First-principles data

Formula & Symmetry & Case & Functional & Result \\
\hline
La$_{2}$MgRh$_{3}$Si$_{4}$ & No. 115 & - & r²SCAN & hyperbolic window width 0.00 eV; mean imaginary part of the interband dielectric function from 800 to 2500 nm 37 \\
Na$_{3}$Cr$_{3}$SnO$_{8}$ & No. 166 & - & r²SCAN+U & hole eff. mass (ab plane) 7.6 m₀; m*$_{h}$,∥c 7.3 m₀ \\
Sr$_{3}$Zn$_{2}$Ga$_{9}$ & No. 71 & - & r²SCAN & real part of the dielectric function at 633 nm -2.5; imaginary part of the dielectric constant at a wavelength of 633 nm 29 \\
Sn$_{6}$P$_{2}$TeSe$_{3}$ & No. 12 & 119Sn Mössbauer spectroscopy & r²SCAN+rVV10 & ⟨δ⟩ relative to CaSnO$_{3}$ or SnO$_{2}$ 3.17 mm/s \\
Pd$_{15}$AgSn$_{4}$ & No. 123 & - & r²SCAN & density of electronic states at ε$_{F}$ 0.59 per eV per atom \\
VCr2Si6 & C222 & - & r²SCAN & bare plasma frequency ω$_{pl}$ 1.81 eV; root-mean-square Fermi velocity 2.54 ×10⁵ m/s; λ × ρ$_{0}$ 43.9 ×10⁻¹⁶ Ω m²; ω$_{p}$,min 1.31 eV; maximum plasma frequency 2.46 eV; resistivity–mean free path product along the best axis 28.8 ×10⁻¹⁶ Ω m² \\
Zr$_{2}$FeCu & No. 123 & - & r²SCAN & real part of the dielectric function at 633 nm 0.42; imaginary part of the dielectric constant at a wavelength of 633 nm 18 \\
Pt$_{2}$Zn$_{3}$ & No. 43 & - & r²SCAN & Zn–Zn nearest-neighbor distance 2.58 Å; d$_{NN}$(Pt–Zn) 2.60 Å \\
Rb$_{2}$BaPaS$_{4}$ & No. 10 & - & r²SCAN+rVV10 & site-resolved magnetic moment (Pa) 0.93 μB \\
LaScPd$_{2}$Sn$_{2}$ & No. 164 & - & r²SCAN & mean Bader atomic volume of lanthanum 24.2 Å3; mean Bader atomic volume of scandium 11.4 Å3; mean Bader atomic volume of palladium 23.9 Å3; mean Bader atomic volume of tin 26.3 Å3 \\
AgMg$_{2}$GaSe$_{4}$ & No. 121 & - & r²SCAN+rVV10 & average Ag Bader charge 0.32 e; average Mg Bader charge 1.65 e; average Ga Bader charge 1.12 e; average Se Bader charge -1.18 e \\
cubic trihafnium tetranitride & - & - & r²SCAN & B/G 1.85; longitudinal sound velocity v$_{L}$ 5.35 km/s; transverse sound velocity 3.00 km/s; mean acoustic wave velocity 3.34 km/s; T$_{D}$ 450 K; κ$_{ph}$,min 1.3 W/(m·K) \\